Computed values

Within GGA-PBEsol, a sheet of Cu2BrI (remark: doubtful) is found to have an ionization potential of 4.89 eV.

Within GGA-PBEsol, an atomically thin sheet of ClCrO (-0.5% in-plane uniaxial strain perpendicular to the shortest lattice vector) is found to have an ionization potential of 5.51 eV.

A sheet of Hf3TiS8 (-1.5% biaxial strain in its plane) was studied in r²SCAN, where its ionization potential equals 6.45 eV.

Within HSE06@PBE, an atomically thin sheet of S4Se2Sn3 (isotropic in-plane strain of +3%) is found to have an ionization potential of 6.92 eV.

Within r²SCAN, an atomically thin sheet of PSb5 (remark: doubtful: it relaxed to a cell whose proportions differ from the given one's by over 8%) is found to have an ionization potential of 4.28 eV.

Within LDA, an atomically thin sheet of BiGeScTe4 (isotropic in-plane strain of +1%) (remark: doubtful) is found to have an ionization potential of 5.99 eV.

Within PBEsol+D3(BJ), an atomically thin sheet of Se2SnZn (isotropic in-plane strain of +1.2%) (remark: doubtful) is found to have an ionization potential of 5.26 eV.

Within HSE06@PBE, a sheet of BiSb3SeTe5 (remark: doubtful) is found to have an ionization potential of 5.24 eV.

An atomically thin sheet of SeTeW was studied in HSE06@PBE (remark: doubtful), where its ionization potential equals 4.75 eV.

Within revTPSS, an atomically thin sheet of MoS3SeW (-2% in-plane uniaxial strain perpendicular to the shortest lattice vector) (remark: doubtful) is found to have an ionization potential of 5.86 eV.

A sheet of WMo2S6 (+4.5% biaxial strain in its plane) was studied in r²SCAN, where its ionization potential equals 5.79 eV.

Within GGA-PBEsol, an atomically thin sheet of Se3Sn4Te is found to have an ionization potential of 4.07 eV.

An atomically thin sheet of BiGeSbTe4 was studied in LDA (remark: doubtful), where its ionization potential equals 5.38 eV.

Within GGA-PBEsol, an atomically thin sheet of GeS4Sn (lattice fixed to that of SnGeSe4) is found to have an ionization potential of 6.83 eV.

An atomically thin sheet of CdSeSnTe (isotropic in-plane strain of +2%) was studied in r²SCAN (remark: doubtful), where its ionization potential equals 5.26 eV.

Within GGA-PBEsol, a sheet of ScSb3Se4Te2 (+2% uniaxial strain in its plane, at right angles to a shortest lattice vector) (remark: doubtful) is found to have an ionization potential of 5.60 eV.